DFT results

tetragonal LaCuAlSi₂ (#107)
functional: r²SCAN
basal-plane resistivity due to electron-phonon scattering at 300 K: 14.80 micro-ohm cm
phonon-limited resistivity along the c axis at 300 K: 49.09 micro-ohm cm
e-ph coupling constant: 0.426
electron mean free path at 300 K: 10.08 nm